Simulation summary

Formula; Symmetry; System; Method; d_min(Ru–N), q = +1 [angstrom]; Displacement of Ru from the lattice site in charge state +1 [angstrom]; d_min(Ru–N), q = 0 [angstrom]; Displacement of Ru from the lattice site in charge state 0 [angstrom]
YAl3N4; Cm, no. 8; ruthenium replacing yttrium, an ordered alloy; r²SCAN; 1.94; 0.15; 2.02; 0.11